{"formula": "In2GaAlSb4", "sg": "Amm2", "case": "+1% equibiaxial strain in (001), other strain components zero", "xc": "MACE-MPA-0 (machine-learned potential)", "frequency of the lowest Γ-point optical mode (negative values denote imaginary frequencies) [cm-1]": 37.29}
{"formula": "Al2IrCrO8", "sg": "Cmmm", "xc": "PET-OMat-S (machine-learned potential)", "frequency of the lowest Γ-point optical mode (negative values denote imaginary frequencies) [cm-1]": 166.2}